DFT results

When the reaction Al(N(CH3)2)(dmap)* → Al(dmap)* + N(CH3)2* on Al/Cu-terminated η2-CuAl(001) (axes b < c < a) (dmap: 1-dimethylamino-2-propoxide) is calculated with rev-vdW-DF2, the breaking Al-N bond distance at the TS is 3.21 Å, the transition-state imaginary-mode wavenumber with immobile slab atoms, sign dropped is 117 cm^-1, the Bader charge on the adsorbate in the transition state (net) is -0.97 e and the ZPE(TS) − ZPE(reactant state) is -0.07 eV.